Computed values

With DFT-HSE06, we obtain for a Si dangling bond (backed by two Ge and one Si) with Al in place of the Si near the interface of HfO2/SiO2 on Si0.75Ge0.25(001) strained to Si (0.6 Å inside Si₀.₇₅Ge₀.₂₅ from its lower (001) interface with SiO₂ (interface 4)) (remark: one site in one model; shallow levels aren't counted; the defect moves or rebonds away from this site) an equilibrium trap charge state with the Fermi level at E_v of Si₀.₇₅Ge₀.₂₅ of 0.00 e and a thermodynamically stable charge state at E_F = E_CBM in Si₀.₇₅Ge₀.₂₅ of -2 e.